Simulation summary

V₅Mo₃ (P4/mmm), point defect Hf(Mo) (site 2 of 2), 1 in 12 | r2SCAN | substitution energy: 1.15 eV
In₄PAsSb₂ (P4̄m2), point defect Sn(In) (next to 2 P and 2 Sb), 1 in 16 | r2SCAN | lattice constant a: 4.464 Å | lattice constant c: 12.53 Å | mean distance from the doped site to its 4 nearest neighbours: 2.731 Å | change in volume per atom: 0.621 %
NiBiSe (P213), (001) surface, 6.1 Å film | HSE06 | calculated band gap: 0.51 eV
Zn₄S₃Te (Amm2), neutral point defect Te(S) (site 2 of 2), 32-atom cell | LDA | calculated widest gap near the Fermi level: 0.679 eV | calculated gap between filled and empty levels: 0.679 eV